Simulation summary

HSE run on Zr2NiGeSi (C2/m), -1.2% biaxial strain in the (001) plane finished: DOS within ~0.2 eV of EF = 0.401 states/eV per atom, ΔE vs. the undeformed cell = 4.270 meV/atom, mean biaxial stress (tension positive) = -3.743 GPa
TM run on AuZnGa2 (Cmcm) finished: DOS within ~0.2 eV of EF = 0.266 states/eV per atom
GGA-PBEsol run on HfTiV2N4 (Pmm2), -0.8% uniaxial strain along [001] finished: DOS within ~0.2 eV of EF = 0.606 states/eV per atom, ΔE vs. the undeformed cell = 0.836 meV/atom, axial stress under uniaxial loading (tensile positive) = -3.317 GPa
r²SCAN run on FeNi4Cu2 (C2/m) finished: DOS within ~0.2 eV of EF = 0.817 states/eV per atom, spin polarization near the Fermi level = -62.32 %, Hill-averaged shear modulus GH = 76.90 GPa, E_Hill = 203.8 GPa, maximum local spin moment = 3.075 μB, Poisson's ratio (Voigt–Reuss–Hill average) = 0.325
rSCAN run on Cu5Al4 (I4/mmm) finished: DOS within ~0.2 eV of EF = 0.302 states/eV per atom
PBEsol+D3(BJ) run on Pb2CuO2ClBr (I4mm) finished: DOS within ~0.2 eV of EF = 0.164 states/eV per atom
HSE run on Ta6CuP2 (P-62m) finished: DOS within ~0.2 eV of EF = 0.551 states/eV per atom
LAK run on TiIrGa5 (P4/mmm) finished: DOS within ~0.2 eV of EF = 0.403 states/eV per atom
WC run on Hf2V3Co (R-3m) finished: DOS within ~0.2 eV of EF = 0.820 states/eV per atom
GGA-PBEsol run on Au7Ni2 (P-31m) finished: DOS within ~0.2 eV of EF = 0.611 states/eV per atom
LAK run on Fe2NiSn (P4/mmm), on the lattice of Ir2NiSn finished: DOS within ~0.2 eV of EF = 0.519 states/eV per atom, mean Fermi speed = 5.078 10⁵ m/s, spin polarization near the Fermi level = -40.89 %, maximum local spin moment = 3.096 μB
GGA-PBEsol run on Fe4Pt3Ni2 (C2/m), on the lattice of Fe4Pt3Pd2 finished: DOS within ~0.2 eV of EF = 0.817 states/eV per atom, spin polarization near the Fermi level = -58.37 %, maximum local spin moment = 2.936 μB